Crystal; Symmetry; System; Functional; Remark; Result; experiment
MgO; Fm-3m; neutral Mg vacancy, 32-atom cell; DFT (LDA); doubtful: the moment doesn't fit the electron count, so bands are partly filled on this k-mesh; "total spin magnetic moment of the cell 1.575 Bohr magnetons; highest spin magnetic moment among all atomic sites 0.151 Bohr magnetons"; -
Al1 As2 Bi2 Ga2 In1; Pm; -; DFT-PBEsol; -; maximum zone-centre vibrational frequency of the computational cell 310.5 cm⁻¹; -
Sn2S2SeTe; P3m1; Bi substituting for Sn (next to 3 Se and 3 Te), under -0.75% of biaxial strain in the (0001) plane (on the ordered crystal's own axes), 12.5% Bi; PBE+D3(BJ); -; near-Fermi-level density of states (DOS, window half-width ≈ 0.4 eV) 0.316 states/eV per atom; -
As1 Br1 Ta1; R3m; 2D slab, 2 layers; DFT-r2SCAN; -; near-Fermi-level density of states (DOS, window half-width ≈ 0.2 eV) 0.969 states/eV per atom; -
cubic BAs; -; neutral boron vacancy, 54-atom cell; DFT-PBE; -; "average outward breathing displacement of the defect's nearest neighbours -0.026 Å; maximum host-atom displacement 0.026 Å"; -
PdSe2; Pa-3; (010) surface, 12.5 Å film; DFT (LDA); -; near-Fermi-level density of states (DOS, window half-width ≈ 0.2 eV) 0.463 states/eV per atom; -
Hf1 O4 Ti1; C2/m; -; DFT-PBE; -; mean atomic volume 13.4 Å^3/atom; -
antifluorite Na2Te; -; -; rSCAN; doubtful: it includes the strain energy of another functional's geometry; E_form -1.10 eV per atom; formation enthalpy = -84 kcal/mol (298 K)